Calculated properties

W18ReS35 [P3m1] by r2SCAN+rVV10 → incompressibility 63 GPa
NaCu15Ga16Te32 [P-4] by HSEsol → V/N 27.0 Å^3/atom
nickel germanide [P63/mmc] by DFT-r2SCAN → enthalpy of formation -0.24 eV per atom
KSc18B30Sb6 [P-31m] by DFT-r2SCAN → enthalpy of formation -0.81 eV per atom
Hf2ZnGa3 [Cmmm] by DFT-r2SCAN → incompressibility 116 GPa
KZn7Pd7TaF48 [P1] by r2SCAN0 → crystallographic density Dx 4.83 g cm⁻³, energy relative to competing phases 27 meV atom⁻¹
ZnTiV2N2 [P63/mmc] by DFT-r2SCAN → net magnetization 0.00 μB/atom
Hg3In2Te2O12 [Pn-3] by r2SCAN+rVV10 → enthalpy of formation -1.10 eV per atom
Y2W3O12 [C2/c] by DFT-HSE06 → computed band gap Eg 5.29 eV
ZnAl2SiN4 [Pmn21] by r2SCAN+rVV10 → net magnetization 0.00 μB/atom
Np2P2H [Ibam], (010) surface by DFT-r2SCAN (remark: on (010), N next to Np, H to P) → r2SCAN energy of NH3 fragments coadsorbed on neighboring sites 0.25 eV
Ti3V2Re4Pd [P4/mmm], (101) facet by DFT-r2SCAN → surface energy σ 3.09 J m⁻²
HfGe2O6 [P42/mnm] by DFT-r2SCAN → enthalpy of formation -2.39 eV per atom
K2MnRhH6 [Fm-3m] by DFT-r2SCAN → enthalpy of formation -0.22 eV per atom
NiTi(PO4)2 [P21/m] by r2SCAN+U → net magnetization 0.00 μB/atom
Ti6C2O [P42/mnm], (001) facet, sites: 1 by RPA, on RPBE's structures → RPA adsorption energy of H -1.12 eV
anti-CdI2-type dititanium oxide, (01-11) facet by DFT-PBEsol → electron work function 3.56 eV
AlSbTeO6 [P312], (11-20) facet by r2SCAN+D4 → surface energy σ 1.03 J m⁻²
Ga4AsPS3 [Pca21], point defect Ge_As by r2SCAN+rVV10, against HSE06's band edges → dopant acceptor ionisation energy from the valence-band edge 0.61 eV, ionization energy of the deepest defect level, measured from the nearer band edge 0.61 eV
MoRe2PtC2 [P-6m2] by DFT-r2SCAN → crystallographic density Dx 16.16 g cm⁻³, atomisation energy per atom 6.92 eV per atom, N(EF) 0.491 per eV per atom
Cu5O5N [P-1] by r2SCAN+U+rVV10 → shear elastic modulus 21 GPa, elastic modulus 58 GPa
Na2Li7Sb3 [P-3m1] by DFT-HSE06 → computed smallest direct gap 2.20 eV, computed SOC-corrected band gap 1.00 eV
K2S [Pnma], P on S's site by derived from HSE06, and from the study of a defect (r2SCAN+rVV10, against HSE06's band edges) → depth of the dopant acceptor level from the nearest band edge 1.31 eV
AgCuAl2Te4 [I-4] by HSE06+D3 → V/N 27.7 Å^3/atom
PtSiS [Pca21] by DFT-r2SCAN → hydrogenic acceptor ionization energy EA 20.5 meV, acceptor Bohr radius 19.4 Å, shallow-donor binding energy in the hydrogenic effective-mass approximation 12.7 meV, effective donor Bohr radius aD 31.9 Å, static relative permittivity εr screening a point charge 17.8
ZnIn3As3Se [R3m] by r2SCAN+rVV10 → incompressibility 60 GPa
ScTiRu4AlSi [P4/mmm], (113) facet by DFT-r2SCAN → electron work function 4.07 eV
Mg3Sc2GeS4 [C2/m] by DFT-HSE06 → computed band gap Eg 0.75 eV
TlPb7 [Fm-3m] by DFT-r2SCAN → crystallographic density Dx 11.10 g cm⁻³, energy relative to competing phases 2 meV atom⁻¹, atomisation energy per atom 2.72 eV per atom, N(EF) 0.58 per eV per atom
Ag2ZnCl4 [Pnma] by r2SCAN+U, scaled to measurement → photoluminescence (PL) emission energy of divalent manganese from r2SCAN with a Hubbard U correction 2.38 eV
GaAlSb2 [I-42d], (110) facet by r2SCAN+rVV10 → ionization energy 4.90 eV
Cs2Mg2PtTiSb2O12 [P312] by DFT-r2SCAN → V/N 17.3 Å^3/atom